Crystal  Case  Functional  Remark  Result
gas-phase reaction AlH(CH3)F → Al(CH3)F + H  -  PBE0-D3(BJ)  not checked against measurements  molar enthalpy of reaction at 298 K 333.9 kJ/mol; molar reaction entropy at 298 K, 1 bar 111 J/(mol K)
amorphous In2O3  O atom (bonded to 4 In; 2.90 Å from the defect) at interstitial H (charge +1; as a hydroxyl; nearest metals In at 2.5 Å, In at 2.6 Å, In at 2.7 Å, In at 2.8 Å and In at 3.0 Å)  LAK on r²SCAN geometries  such values missed their lab check; a learned potential made the glass  oxygen-17 quadrupolar coupling C_Q 2.14 MHz
amorphous InGaZnO4 (cooled at 270 K/ps)  In atom (neighbours O at 2.10, 2.11, 2.12 and 2.27 Å; nearest metal In at 2.92 Å; 1.49 Å from the defect) at an O vacancy (charge +1; the missing O was bonded to 3 In and 1 Ga; nearest metals In at 1.5 Å, In at 2.1 Å, In at 2.4 Å, Ga at 2.8 Å and In at 3.6 Å)  HSE06 on r²SCAN geometries  a learned potential made the glass; this form is never the stable one in HSE06  spin-up minus spin-down s-electron count in the atomic PAW sphere 0.041 electrons; p contribution to the atom's net spin in its projector augmented-wave (PAW) sphere 0.017 electrons; d-orbital spin population in the atom's PAW sphere 0.008 electrons
a parallel bilayer of MoSe2 sliding from AbA BcB to AbA CaC stacking  at +4% biaxial strain, sites lettered from the bottom, anions in capitals  r²SCAN+rVV10  not checked against measurements  maximum interlayer shear stress 452 MPa; monolayer (1L) 2D stiffness C11 90.9 N/m; monolayer (1L) 2D stiffness C12 22.0 N/m
monoclinic HfO<sub>2</sub>  O-site F complexed with an interstitial H atom (F<sub>O</sub>–H<sub>i</sub>), on the O site with 3 Hf neighbours at a mean 2.08 Å, net spin 1 μB at charge +1 and 0 μB at charge 0, in a metastable form at charge +1  DFT (r2SCAN)  one charge is never the lowest (negative U); the host also self-traps holes; such energies were too low in their lab check  vertical optical ionization energy, hole to the valence band, initial charge state +1 3.64 eV
P2 adsorbed on the Mo (110) facet  -  optB88-vdW//rev-vdW-DF2  the same calculation in rev-vdW-DF2 missed its lab check; some starts fell apart, so it may be short-lived  reaction energy of formation from gaseous PH<sub>3</sub> and gaseous H<sub>2</sub> -3.36 eV
c-Si  substitutional Al dopant complexed with an interstitial C atom (Al<sub>Si</sub>–C<sub>i</sub>), charge 0, spin 1/2, about C2v symmetry, nucleus: Si with 4 Si at 2.35 to 2.36 Å, 8.95 Å from the atom with the most spin, mean of 4 alike  PBEsol on HSE06 geometries  -  local spin population from Voronoi analysis 0.004 electrons
aqueous-phase reaction between CH<sub>3</sub>C(O)OOH and Ge(SiH<sub>3</sub>)(OSiH<sub>3</sub>)<sub>3</sub> forming CH<sub>3</sub>COOH and Ge(OSiH<sub>3</sub>)<sub>4</sub>  undissociated molecules at 1 mol/L in pure water, no explicit solvent  DLPNO-CCSD(T)/CBS//B3LYP-D4 plus ωB97M-V/SMD solvation  checked against only a few measurements  Gibbs free energy of reaction at 25 °C -443.1 kJ/mol